DFT results

intermetallic HfTi3Nb4 [P-4m2, tetragonal] by DFT (PBEsol) -> bulk modulus B 144 GPa